MgO, vacancy-vacancy pair (V_O–V_Mg), charge -2, atom: Mg with 5 O at 2.13 Å, 2.1 Å from the defect / HSE06 ΔSCF on r2SCAN geometries (remark: such values missed their lab check, which had only other elements; the frozen core may make Mg's shifts 10 to 20% too large) / Mg 2p core-electron binding energy shift (ΔCEBE) relative to the pristine lattice: -1.26 eV